First-principles data

Formula & Space group & Functional & Remark & Result \\
\hline
tetragonal TiWRuPt & P4mm & PET-OMat-S (machine-learned potential) & - & elastic constant C$_{44}$ 84.86 GPa; ν (Hill average) 0.369 \\
NaLaBiI & P4/mmm & LDA & doubtful & elastic constant C$_{44}$ 11.01 GPa; ν (Hill average) 0.302; polycrystalline P-wave velocity 3.160 km s⁻¹; polycrystalline transverse sound velocity 1.684 km s⁻¹; Debye temperature Θ$_D$ from the average sound velocity 174.0 K \\